Computed values

[transition-state theory on rev-vdW-DF2//r2SCAN+rVV10] otherwise clean GaAs(110), reaction CH3* → CH2* + H* (decomposition of an adsorbed fragment; the group's H moves to a surface Ga atom that is two bonds from its site, and its C atom bonds to a surface As atom that is bonded to its site) at two bonded surface atoms (Ga-CH3 and As-H), 1.35 nm² cell (remark: r2SCAN+rVV10 missed its lab check on barriers): log10 of the rate constant of crossing the barrier in s⁻¹ (400 °C) = -8.9, log10 of the rate constant of crossing the barrier in s⁻¹ (550 °C) = -4.9, log10 of the rate constant of crossing the barrier in s⁻¹ (700 °C) = -2.1
[transition-state theory on r2SCAN+rVV10] otherwise clean Ge(001)-2×1, reaction SiH2Cl* → SiH2* + Cl* (decomposition of an adsorbed fragment; the group's Cl moves to a surface Ge atom that is three or more bonds from its site, and its Si atom bonds to a surface Ge atom that is two bonds from its site) at the two atoms of one dimer (Ge-SiH2Cl and Sn-Cl), 2.56 nm² cell (remark: this method missed its lab check on barriers; a higher saddle may lie on the way; a lower path may exist; a state with two lone dangling bonds may have a lower, spin-polarized form; other bonds change too; the reference surface relaxed to a lower form): log10 of the rate constant of crossing the barrier in s⁻¹ (300 °C) = 1.0, log10 of the rate constant of crossing the barrier in s⁻¹ (400 °C) = 2.7, log10 of the rate constant of crossing the barrier in s⁻¹ (500 °C) = 3.9
[transition-state theory on RPBE//r2SCAN+rVV10] 4H-SiC(11-20) passivated with hydrogen except at the sites involved, reaction F* + H* → HF(g) (recombinative desorption) at two bonded surface atoms (Si-F and C-H), calculated in a cell of 1.07 square nanometers (remark: r2SCAN+rVV10 missed its lab check on barriers; the products lie above the transition state): log10 of the rate constant of crossing the barrier in s⁻¹ (1100 °C) = 1.2, log10 of the rate constant of crossing the barrier in s⁻¹ (1350 °C) = 3.2, log10 of the rate constant of crossing the barrier in s⁻¹ (1600 °C) = 4.7
[transition-state theory on rev-vdW-DF2//r2SCAN+rVV10] clean Co(0001), reaction Ti(NMe2)4 → Ti(NMe2)3* + NMe2* (dissociative adsorption), cell cross-section 0.84 nm² parallel to the surface (remark: r2SCAN+rVV10 missed its lab check on barriers; crowded by its periodic images): log10 of the rate constant of crossing the barrier in s⁻¹ (from the adsorbed state, 100 °C) = 6.8, log10 of the rate constant of crossing the barrier in s⁻¹ (from the adsorbed state, 200 °C) = 8.1, log10 of the rate constant of crossing the barrier in s⁻¹ (from the adsorbed state, 300 °C) = 9.0, log10 of the rate constant of crossing the barrier in s⁻¹ (from the adsorbed state, 400 °C) = 9.6
[transition-state theory on HSE06-D3(BJ)//r2SCAN+rVV10] Si0.5Ge0.5(100) surface with OH on the Si atom and H on the Ge atom of every dimer, on alternating sides of the dimer row, etch step (*Ge)(*GeH)(*Si)Si(OH) + H2O(g) + H2O(g) → (*Ge)(*Si)Si(OH)2 + *GeH2 + H2O(g) (H2O breaking the Si-Ge dimer bond, with a second H2O as the proton's relay), target Si bound before the step to O at 1.66 Å, another Si at 2.36 Å and two Ge neighbours at 2.40 and 2.46 Å, 2.46 Å bond severed, in-plane cell area 1.22 nm² (remark: r2SCAN+rVV10 missed its lab check on barriers; a higher saddle may lie on the way; one random arrangement of the alloy): log10 of the rate constant of crossing the barrier in s⁻¹ (from the adsorbed state, 25 °C) = -7.7, log10 of the rate constant of crossing the barrier in s⁻¹ (from the adsorbed state, 250 °C) = 0.2
[transition-state theory on r2SCAN+rVV10] hydroxylated beta-Ga2O3 (010) surface with 5.8 terminal and 5.8 bridging OH groups per square nanometre, reaction O-H* + Ga(NEt2)3 → O-Ga(NEt2)2* + HNEt2 (first ligand exchange), cell cross-section 1.37 nm² parallel to the surface (remark: this method missed its lab check on barriers; the products lie above the transition state): log10 of the rate constant of crossing the barrier in s⁻¹ (from the adsorbed state, 100 °C) = 11.8, log10 of the rate constant of crossing the barrier in s⁻¹ (from the adsorbed state, 200 °C) = 11.9, log10 of the rate constant of crossing the barrier in s⁻¹ (from the adsorbed state, 300 °C) = 12.0, log10 of the rate constant of crossing the barrier in s⁻¹ (from the adsorbed state, 400 °C) = 12.1
[transition-state theory on rev-vdW-DF2//r2SCAN+rVV10] hydroxylated monoclinic HfO2(-111), with 2.3 terminal OH and 2.3 bridging OH per nm², reaction O-H* + SiMeCl3 → O-SiMeCl2* + HCl (first ligand exchange), 1.31 nm² cell (remark: r2SCAN+rVV10 missed its lab check on barriers; a lower path may exist): log10 of the rate constant of crossing the barrier in s⁻¹ (from the start of the path, 400 °C) = 8.1
[transition-state theory on HSE06-D3(BJ)//r2SCAN+rVV10 with a CCSD(T) cluster correction] (0001) surface of β-Si3N4 terminated by NH2 (6.0 nm⁻²) and NH (6.0 nm⁻²), etch step (*N)2(*NH)Si(OCH3) + HF(g) → (*N)2(*NH)SiF + CH3OH(g) (HF replacing OCH3), computational cell spanning 1.50 nm² in the surface plane (remark: r2SCAN+rVV10 missed its lab check on barriers): log10 of the rate constant of crossing the barrier in s⁻¹ (from the adsorbed state, 25 °C) = -26.9, log10 of the rate constant of crossing the barrier in s⁻¹ (from the adsorbed state, 250 °C) = -10.2, log10 of the rate constant of crossing the barrier in s⁻¹ (from the adsorbed state, 600 °C) = -1.4
[transition-state theory on HSE06-D3(BJ)//r2SCAN+rVV10 with a ωB97M-V cluster correction] Si(111), with one OH on each top Si atom, reaction O-H* + SiH3(NiPr2) → O-SiH3* + HNiPr2 (first ligand exchange), calculated in a cell of 1.15 square nanometers (remark: r2SCAN+rVV10 missed its lab check on barriers): log10 of the rate constant of crossing the barrier in s⁻¹ (from the adsorbed state, 100 °C) = 6.1, log10 of the rate constant of crossing the barrier in s⁻¹ (from the adsorbed state, 200 °C) = 7.3, log10 of the rate constant of crossing the barrier in s⁻¹ (from the adsorbed state, 300 °C) = 8.1, log10 of the rate constant of crossing the barrier in s⁻¹ (from the adsorbed state, 400 °C) = 8.7
[transition-state theory on r2SCAN+rVV10] MoS2 monolayer in which one upper S atom in 16 is vacant, etch step O2(g) → O (on 1 Mo and 1 S) + O (on 3 Mo) (O2 breaking its O-O bond), computational cell spanning 1.40 nm² in the surface plane (remark: not checked against measurements; a lower path may exist; a spin crossing wasn't calculated): log10 of the rate constant of crossing the barrier in s⁻¹ (from the adsorbed state, 25 °C) = -4.0, log10 of the rate constant of crossing the barrier in s⁻¹ (from the adsorbed state, 250 °C) = 3.5, log10 of the rate constant of crossing the barrier in s⁻¹ (from the adsorbed state, 600 °C) = 7.5
[transition-state theory on rev-vdW-DF2//r2SCAN+rVV10] fluorinated bixbyite In2O3(111), with 3.4 F per nm², ligand transfer F* + SiCl3(CH3) → Cl* + SiFCl2(CH3), which hands Cl to a top In atom (originally bonded to 3 O and 3 F), 1.78 nm² cell (remark: r2SCAN+rVV10 missed its lab check on barriers; the reagent may bind far more strongly at the surface's O): log10 of the rate constant of crossing the barrier in s⁻¹ (from the adsorbed state, 150 °C) = 1.1, log10 of the rate constant of crossing the barrier in s⁻¹ (from the adsorbed state, 250 °C) = 3.1, log10 of the rate constant of crossing the barrier in s⁻¹ (from the adsorbed state, 350 °C) = 4.4
[transition-state theory on rev-vdW-DF2//r2SCAN+rVV10] a-SiO2 surface, F surface density 4.1 nm⁻², etch step (*O)2SiF2 + Cl(g) → (*O)SiClF2 + *O• (Cl• breaking the Si-O back bond, from the Si side), four-coordinate silicon site, initial bond distances 1.56 and 1.58 Å to fluorine, 1.60 and 1.61 Å to oxygen, 1.45 nm² cell (remark: r2SCAN+rVV10 missed its lab check on barriers; a lower path may exist; one patch of a glass that a learned potential made; one site of one small amorphous model; semilocal DFT tends to lower or remove radicals' barriers; the surface is metastable, as it has a lower form): log10 of the rate constant of crossing the barrier in s⁻¹ (from the adsorbed state, 25 °C) = -12.7, log10 of the rate constant of crossing the barrier in s⁻¹ (from the adsorbed state, 250 °C) = -2.0